Calculated properties

crystal; symmetry; case; functional; remark; result
bare, unpassivated (10-10) AlN; -; "C atom (in C4H12NSi; bonded to 3 H and Si; one of 2 alike) of reacted SiMe3(NMe2) (split into C4H12NSi (on Al and N) and CH3 (on Al)), coverage 1.08 per nm²"; r2SCAN ΔSCF on r2SCAN+rVV10 geometries; "not checked against measurements; other products may be lower"; "shift in carbon 1s binding energy from its value for C bonded to 3 H and one Si in N,N-dimethyltrimethylsilylamine vapour -0.45 eV; C 1s core-electron binding-energy shift excluding final-state relaxation, relative to C coordinated by 3 H and Si in gas-phase SiMe₃(NMe₂) 0.77 eV; final-state component of the C 1s CLS vs C bonded to 3 H and Si in Me3SiNMe2(g) -1.22 eV"
vacancy–substitutional complex V_S–Cr_Mo in a freestanding 2H-MoS2 sheet; -; -; r2SCAN+rVV10; such values missed their lab check; "(2-/1-) level relative to the valence band maximum 2.46 eV; (2-/1-) level's depth below the conduction band minimum -0.69 eV; Fermi-level position of the -1/-2 charge-state transition, with the vacuum level as zero -3.70 eV"
amorphous Si40O70 cell representing SiOₓ at x = 1.75; -; reaction Si-O + H2O → Si-OH + H-O of one molecule with one Si-O bond, at one 1.62 Å bond picked as typical, with the attacked Si bonded to 4 O, and the leaving O to 2 Si at an angle of 125° to the bond, with the molecule beside it, before it reacts; r2SCAN+rVV10; the glass is a bond-switching model; "separation between the Si under attack and the departing O 1.62 Å; separation between the Si under attack and the incoming molecule's O 3.87 Å; distance of the transferred hydrogen atom from the molecule's oxygen atom 0.97 Å; d(O_leaving–H_transferred) 3.58 Å"
pristine (100) surface of TiN; -; inhibitor layer of butylphosphonic acid (bound by BuPO3H2 → PC4H10O3* + ½ H2), 1.78 nm² cell; r2SCAN+rVV10; "this method missed its lab check on layers' densities and losses; its electronic state is in doubt"; "incremental reaction energy per molecule from 0 to 0.6 molecules per nm² -3.25 eV; incremental reaction energy per molecule from 0.6 to 1.1 molecules per nm² -4.05 eV; incremental reaction energy per molecule from 1.1 to 1.7 molecules per nm² -3.71 eV; incremental reaction energy per molecule from 1.7 to 2.2 molecules per nm² -3.77 eV; incremental reaction energy per molecule from 2.2 to 3.4 molecules per nm² -3.36 eV; incremental reaction energy per molecule from 3.4 to 3.9 molecules per nm² -3.22 eV"
methyl-terminated amorphous SiO2 with residual OH (2.8 Si-CH3 and 1.4 OH per nm²), a model of SiOCH; -; "reaction [C7H5O2]* + Ru(tmm)(CO)3 → [C7H5O2]Ru(tmm)(CO)2* + CO (Ru(tmm)(CO)3 = tricarbonyl(trimethylenemethane)ruthenium) at a full inhibitor layer of benzoic acid (bound by PhCOOH + OH* → C7H5O2* + H2O; 0.7 per nm²), 1.45 nm² cell, gas at 10 Pa"; transition-state theory on ωB97M-V//r2SCAN+rVV10; "not checked against measurements; an unconfirmed saddle; one patch of a glass that a learned potential made; the slab may have a lower form; with estimated vibrations"; base-10 logarithm of the unimolecular rate constant from the adsorbed state in s⁻¹ at 250 °C -4.1
a-Ga2O3; -; "O atom (bonded to 3 Ga; 3.17 Å from the defect) at an O vacancy holding one H (charge +1; as H on metal; the missing O was bonded to 3 Ga; nearest metals Ga at 1.7 Å, Ga at 2.0 Å, Ga at 2.0 Å, Ga at 2.9 Å and Ga at 3.1 Å)"; LAK on r2SCAN geometries; "such values missed their lab check; a learned potential made the glass"; ¹⁷O quadrupole coupling C_Q (eQV_zz/h) 4.90 MHz
surface reaction CHC_ads → CH_ads + C_ads at the Hf/N-terminated (100) surface of HfN; -; -; rev-vdW-DF2; "this method missed its lab check; the program warned about an electronic state"; forward barrier E_a,fwd, referenced to the adsorbed reactant 2.65 eV
gaseous InI3; -; -; r2SCAN+rVV10; -; dimerization energy per dimer, negative if bound -1.11 eV
splitting of the Ge–H bond in GeH(GeH3)2–H (a cluster mimicking Ge) on reaction with HCl under aqueous conditions; -; 3 further explicit waters, etchant at 1 mol/L, its parts already together, direct path with no adduct; ωB97M-V/SMD//B3LYP-D4; "this method missed its lab check; ωB97M-V's barriers for Ge and SiGe are far above those from measured etch rates"; "Δ‡G at 25 °C (greatest increase from the reactants or any preceding local minimum) 115.9 kJ mol⁻¹; decadic logarithm of the Eyring–Polanyi rate per bond in s⁻¹ at 25 °C with the pre-formed etchant complex at 1 mol dm⁻³ -7.5"
step from cyclo[CCH2CH2CHCCH2CH2CH]* and O* (initial state) to cyclo[CCH2CH2CHCCHCH2CH]* and OH* (final state) on the Ir(111) facet; -; -; optB88-vdW//rev-vdW-DF2; the same calculation in rev-vdW-DF2 missed its lab check; E_a relative to separately adsorbed reactants 1.26 eV
pristine Ru(0001); -; "reaction Hf(NMe2)4 → C8H23HfN4* + H* (by C-H scission; Hf(NMe2)4 = tetrakis(dimethylamido)hafnium) at a full inhibitor layer of hexanethiol (bound by HexSH → C6H13S* + ½ H2; 5.7 per nm²), 1.57 nm² cell, gas at 10 Pa"; transition-state theory on optB88-vdW//r2SCAN+rVV10; "not checked against measurements; from a constrained structure, not a true saddle; with estimated vibrations"; "Arrhenius activation energy for reaction from the adsorbed state (250 °C) 7.55 eV; base-10 logarithm of the unimolecular rate constant from the adsorbed state in s⁻¹ at 250 °C -64.1; lg of the reactive collision probability at the surface at 250 °C -77.8"
Nb; #229; substitutional Cu atom; r2SCAN + defect scattering theory; -; Δρ_0/c in the dilute limit 3.67 μΩ cm per at.%
low-density amorphous InGaZnO4 (4.75 g/cm³); -; "In atom (with a share of the trapped electrons; neighbours O at 2.20, 2.22 and 2.22 Å; nearest metal In at 3.24 Å; 2.84 Å from the defect) at interstitial H (charge -1; as a hydroxyl; nearest metals Zn at 2.6 Å, In at 2.8 Å, In at 2.8 Å, Zn at 2.9 Å and Zn at 3.1 Å)"; r2SCAN meta-GGA; "such values missed their lab check, which had only other elements; a learned potential made the glass; it may ionize in a larger cell; metals trap two of the electrons, and in HSE06 such forms are almost never as stable as charge +1"; "nuclear quadrupole interaction constant C_Q(¹¹⁵In) 161 MHz; electric-field-gradient (EFG) asymmetry η 0.70"
a free-standing (110) film of 5 cation layers cut from polar orthorhombic (Pmn21) HfO2; -; indexed on a 3.4 × 5.1 × 3.8 Å cell, at -3% biaxial strain, bare; r2SCAN+rVV10; this method missed its lab check; "deviation of the cation interplanar spacing d_1,2 from its bulk value (planes indexed from the surface, averaged over the two film surfaces) -1.9 %; deviation of the cation interplanar spacing d_2,3 from its bulk value (planes indexed from the surface, averaged over the two film surfaces) -0.3 %"
an O vacancy with added 2 F near the interface of amorphous HfO2 on amorphous In2O3; -; 0.0 Å into the amorphous HfO2 from interface 1; HISS; "one site in one model; shallow levels aren't counted; includes a wider rearrangement of the stack"; thermodynamically stable charge state for all Fermi levels in the gap of amorphous In2O3 0.00 e
lone copper adatom at a B step on Cu(111) whose edge has tantalum in every second site; -; -; transition-state theory on r2SCAN+rVV10; "this method missed its lab check on barriers; the adatom is metastable, as it's lower once it enters or rearranges the surface; the added element's arrangement is assumed; the prefactor is assumed, and may be tenfold off"; "rate constant k(25 °C) per path for descent of the step by the exchange mechanism 2.5e+10 s⁻¹; rate constant k(100 °C) per path for descent of the step by the exchange mechanism 6e+10 s⁻¹"
diamond cubic Si; Fd-3m; interstitial N, charge +1, C2v symmetry; PBEsol at r2SCAN's lattice; -; smallest bond length r(N–Si) at the defect centre (64-site cell, one-point Brillouin-zone sampling) 1.712 Å
wurtzite ZnO; -; diffusion of Zn-site Si via Zn vacancies, path: the lowest for long-range travel within one plane, charge 0; GGA-PBEsol; "a rival form or path lies close; not checked against measurements"; "lowest principal component of the activation elastic dipole tensor, transition state minus the orientation average of the ground state (positive if the crystal expands) -8.0 eV; middle eigenvalue of ΔP = P_saddle − ⟨P_ground state⟩, with ⟨ ⟩ the average over orientations (positive for lattice expansion) -1.4 eV; highest principal value of the activation elastic dipole tensor (saddle point minus orientation-averaged ground state, positive for expansion) 1.0 eV"
Cs5Cd2Tl11; Amm2; r2SCAN structure, axes a < c < b; LAK; -; "ballistic conductance per unit area across the (001) plane 0.0331 ×10¹⁵ S/m²; ballistic conductance per unit area across the (100) plane 0.215 ×10¹⁵ S/m²; ballistic conductance per unit area across the (010) plane 0.0451 ×10¹⁵ S/m²; ballistic conductance per unit area across the (110) plane 0.206 ×10¹⁵ S/m²; ballistic conductance per unit area across the (101) plane 0.199 ×10¹⁵ S/m²; ballistic conductance per unit area across the (011) plane 0.0374 ×10¹⁵ S/m²"
C at the Σ11 symmetric tilt grain boundary of bcc Mo with boundary plane (332) and tilt axis [1-10]; -; one solute atom per 0.93 nm²; r2SCAN meta-GGA; this method missed its lab check; segregation energy at the most stable site, relative to an interstitial site in bulk Mo (negative = favorable segregation) -2.14 eV
disordered RuO2 layer on Ru(0001), with 3.8 OH per nm² (a model of ruthenium's native oxide); -; tricarbonyl(trimethylenemethane)ruthenium adsorbed, 1.57 nm² cell, gas at 10 Pa; transition-state theory on r2SCAN+rVV10; "not checked against measurements; includes a change of the surface's moments; one patch of a glass that a learned potential made; the adsorbed molecule has a nearly broken bond"; log10(equilibrium coverage) of the molecularly adsorbed species at 250 °C, as a fraction of sites and with reactions neglected -5.3
ZrO2 in space group Pca2₁ (No. 29); -; (101) film at -1% biaxial strain, single domain, axis 1 the long one and 3 along the polarization as counted from fluorite; GGA-PBEsol; not checked against measurements; effective piezoelectric coefficient d33,f of a clamped film along the film normal -4.90 pm/V
NH2/NH-terminated amorphous Si3N4 (4.3 NH2/nm², 4.3 NH/nm²); -; "reaction N-H* + MoO2Cl2 → N-MoO2Cl* + HCl at a full inhibitor layer of butylamine (bound by BuNH2 → C4H11N*; 1.7 per nm²), 1.16 nm² cell"; r2SCAN+rVV10; "an unconfirmed saddle; one patch of a glass that a learned potential made; the slab has a lower form"; "Bader atomic charge of the N atom taking part in the reaction, at the transition state -1.49 e; Bader atomic charge of the H atom taking part in the reaction, at the transition state 0.41 e; Bader atomic charge of the Mo atom taking part in the reaction, at the transition state 2.52 e; Bader atomic charge of the Cl atom taking part in the reaction, at the transition state -0.72 e"
amorphous gallium-zinc oxide (1:1 Ga:Zn); -; "O atom (bonded to 4 Zn; 3.90 Å from the defect) at interstitial H (charge -1; as H on metal; nearest metals Zn at 1.7 Å, Zn at 1.9 Å, Ga at 2.4 Å, Ga at 3.2 Å and Zn at 3.3 Å)"; r2SCAN meta-GGA; "such values missed their lab check; a learned potential made the glass; usually not the lowest form at this charge"; "¹⁷O quadrupole coupling C_Q (eQV_zz/h) 1.41 MHz; electric-field-gradient (EFG) asymmetry η 0.70"
elementary step cyclo[CH2CH2CH2CHCH]* ⟶ cyclo[CH2CH2CHCHCH]* + H* on the Ni-terminated (100) facet of δ-Ni2Si in the cell setting b < a < c; -; -; optB88-vdW//rev-vdW-DF2; the same calculation in rev-vdW-DF2 missed its lab check; "forward barrier E_a,fwd, referenced to the adsorbed reactant 0.99 eV; transition-state energy referenced to the vapour-phase reactant -0.57 eV"
gaseous IrCp; -; name: (cyclopentadienyl)iridium; ωB97M-V//ωB97X-D3(BJ); the singlet is spin-contaminated, so the true gap is probably about twice this; E_el(S = 0) − E_el(S = 1) 0.26 eV
the transition state of the gas-phase silylation MoO2Br2 + SiH4 → MoO2(SiH3)Br + HBr; -; singlet path; ωB97X-D3(BJ); -; "magnitude of ν_imag 440 cm^-1; length of the extra molybdenum-hydrogen bond connecting the two reaction partners 2.10 Å; MBO of the extra Mo–H bond between the two reactants 0.16; Hirshfeld charge of the first reactant fragment -0.08 e"
I transfer from adsorbed SiCl2I2 to the Si/Ti-terminated C54-TiSi2(131) surface (unit cell with a < b < c) to give SiCl2I* and I*; -; -; harmonic transition-state theory on rev-vdW-DF2; "this method missed its lab check on barriers; it probably has a faster way to split"; "log10 k_b (s⁻¹ per site, unit coverages) at 300 °C 0.7; reactive sticking coefficient at 300 °C (log10) 0.0"
the aqueous cleavage of the Si-N bond of Si(OH)2F-NHSiH3 (a cluster model of silicon nitride) by HF; -; 3 further explicit waters, etchant at 1 mol/L, associative path; r2SCAN-D4/SMD//B3LYP-D4; this method missed its lab check; relative free energy of the product complex (PC) at 25 °C, with the sum of the isolated reactants set to zero -42.2 kJ mol⁻¹
Ga–Nb pair (neutral atoms, isolated); -; lowest electronic state found; scalar-relativistic r2SCAN; -; "HOMO eigenvalue at an interatomic distance of 1.3 Å -3.90 eV; HOMO eigenvalue at an interatomic distance of 1.4 Å -3.59 eV; HOMO eigenvalue at an interatomic distance of 1.5 Å -4.05 eV; HOMO eigenvalue at an interatomic distance of 1.6 Å -4.07 eV; HOMO eigenvalue at an interatomic distance of 1.8 Å -4.10 eV; HOMO eigenvalue at an interatomic distance of 2 Å -3.97 eV"
SiHF_ad → SiF_ad + H_ad on IrSi (011) (Si-terminated, axes b < a < c); -; -; RPBE//rev-vdW-DF2; not checked against measurements; ΔE_r (each adsorbed species calculated separately) -0.01 eV
clean Si0.5Ge0.5(001)-2×1; -; band of the symmetric Ge-H stretch of GeH3 bonded to Si (one mode per cell) at the reacting site after the step GeH4(g) → GeH3* + H* (at the two atoms of one dimer (bare Si and bare Si)), 2.5 nm² cell; rev-vdW-DF2; the product may have lower forms; ⟨d⟩ of the stretching bonds 1.545 Å